Q: What does transition-state theory on r2SCAN+rVV10 give for RuO4 adsorbed on a full inhibitor layer of (dimethylamino)dimethyl(octyl)silane (bound by SiMe2(nOct)(NMe2) → SiC12H28N* + ½ H2; 1.9 per nm²), less one molecule per cell, on bare Ru(0001) (1.57 nm² cell) (remark: not checked against measurements; the reference layer relaxed to a lower form; with estimated vibrations)?
A: The Arrhenius Ea for molecular desorption at 250 °C is 4.33 eV, the log10 of the pre-exponential factor for molecular desorption in s⁻¹ at 250 °C is 17.7, the decadic logarithm of the molecular desorption rate constant in s⁻¹ at 150 °C is -33.9, the decadic logarithm of the molecular desorption rate constant in s⁻¹ at 250 °C is -24.0 and the decadic logarithm of the molecular desorption rate constant in s⁻¹ at 350 °C is -17.3.

Task: estimate the transition-state theory on optB88-vdW//r2SCAN+rVV10 result for RuO4 adsorbed on a full inhibitor layer of benzaldehyde (bound by benzaldehyde → benzaldehyde*; 2.2 per nm²) on bare TiN(100) (1.78 nm² cell) (remark: not checked against measurements; its electronic state is in doubt; with estimated vibrations).
Answer: Arrhenius Ea for molecular desorption at 250 °C 5.77 eV, decadic logarithm of the molecular desorption rate constant in s⁻¹ at 150 °C -50.9, decadic logarithm of the molecular desorption rate constant in s⁻¹ at 250 °C -37.8 and decadic logarithm of the molecular desorption rate constant in s⁻¹ at 350 °C -28.9

Q: What does transition-state theory on ωB97M-V//r2SCAN+rVV10 give for tricarbonyl(trimethylenemethane)ruthenium adsorbed on a full inhibitor layer of (dimethylamino)dimethyl(octyl)silane (bound by SiMe2(nOct)(NMe2) + H* → SiC10H23* + C2H7N; 2.8 per nm²) on a-SiO₂ with an OH site density of 4.1 sites/nm² (in-plane cell area 1.45 nm²) (remark: not checked against measurements; one patch of a glass that a learned potential made; the slab has a lower form; with estimated vibrations)?
A: The Arrhenius Ea for molecular desorption at 250 °C is 0.75 eV, the decadic logarithm of the molecular desorption rate constant in s⁻¹ at 150 °C is 8.6, the decadic logarithm of the molecular desorption rate constant in s⁻¹ at 250 °C is 10.3 and the decadic logarithm of the molecular desorption rate constant in s⁻¹ at 350 °C is 11.5.

Task: estimate the transition-state theory on rev-vdW-DF2//r2SCAN+rVV10 result for MoO2Cl2 adsorbed on a full inhibitor layer of aniline (bound by aniline → C6H6N* + ½ H2; 3.0 per nm²), less one molecule per cell, on bare Rh(111) surface (in-plane cell area 0.99 nm²) (remark: not checked against measurements; its electronic state is in doubt; r2SCAN+rVV10's magnetism here may be an artefact; with estimated vibrations).
Answer: Arrhenius Ea for molecular desorption at 400 °C 2.19 eV, decadic logarithm of the molecular desorption rate constant in s⁻¹ at 250 °C -4.0, decadic logarithm of the molecular desorption rate constant in s⁻¹ at 400 °C 0.7 and decadic logarithm of the molecular desorption rate constant in s⁻¹ at 550 °C 3.6

Task: estimate the transition-state theory on HSE06-D3(BJ)//r2SCAN+rVV10 result for MoO2Cl2 adsorbed on a full inhibitor layer of pyridine (bound by pyridine → C5H4N* + H*; 2.0 per nm²) on amorphous MoO₃ with an OH density of 4.1 nm⁻², as a model of native Mo oxide (in-plane cell area 1.46 nm²) (remark: not checked against measurements; a structure isn't fully relaxed; its electronic state is in doubt; one patch of a glass that a learned potential made; with estimated vibrations).
Answer: Arrhenius Ea for molecular desorption at 400 °C 1.48 eV, decadic logarithm of the molecular desorption rate constant in s⁻¹ at 250 °C 3.4, decadic logarithm of the molecular desorption rate constant in s⁻¹ at 400 °C 6.6 and decadic logarithm of the molecular desorption rate constant in s⁻¹ at 550 °C 8.6

Q: What does transition-state theory on optB88-vdW//r2SCAN+rVV10 give for MoCl5 adsorbed on a full inhibitor layer of 1-hexene (bound by BuCHCH2 → BuCHCH2*; 3.3 per nm²), less one molecule per cell, on bare Mo(110) surface (in-plane cell area 1.54 nm²) (remark: not checked against measurements; the inhibitors move aside, over an unknown barrier; with estimated vibrations)?
A: The Arrhenius Ea for molecular desorption at 400 °C is 5.86 eV, the decadic logarithm of the molecular desorption rate constant in s⁻¹ at 250 °C is -38.5, the decadic logarithm of the molecular desorption rate constant in s⁻¹ at 400 °C is -25.8 and the decadic logarithm of the molecular desorption rate constant in s⁻¹ at 550 °C is -17.9.

Q: What does transition-state theory on optB88-vdW//r2SCAN+rVV10 give for MoCl5 adsorbed on a full inhibitor layer of (dimethylamino)trimethylsilane (bound by SiMe3(NMe2) + F* → C2H6N* + SiC3H9F; 2.5 per nm²) on amorphous HfO₂ slab terminated by 6.7 F per nm² (in-plane cell area 1.19 nm²) (remark: not checked against measurements; one patch of a glass that a learned potential made; the slab has a lower form; with estimated vibrations)?
A: The Arrhenius Ea for molecular desorption at 400 °C is 0.92 eV, the decadic logarithm of the molecular desorption rate constant in s⁻¹ at 250 °C is 7.6, the decadic logarithm of the molecular desorption rate constant in s⁻¹ at 400 °C is 9.6 and the decadic logarithm of the molecular desorption rate constant in s⁻¹ at 550 °C is 10.9.

Q: What does transition-state theory on rev-vdW-DF2//r2SCAN+rVV10 give for bis(acetylacetonato)dioxomolybdenum adsorbed on a full inhibitor layer of (dimethylamino)trimethylsilane (bound by SiMe3(NMe2) → SiC5H14N* + ½ H2; 2.0 per nm²) on bare W(110) surface (in-plane cell area 1.48 nm²) (remark: not checked against measurements; the inhibitors move aside, over an unknown barrier; with estimated vibrations)?
A: The Arrhenius Ea for molecular desorption at 250 °C is 2.23 eV, the decadic logarithm of the molecular desorption rate constant in s⁻¹ at 150 °C is -3.7, the decadic logarithm of the molecular desorption rate constant in s⁻¹ at 250 °C is 1.4 and the decadic logarithm of the molecular desorption rate constant in s⁻¹ at 350 °C is 4.8.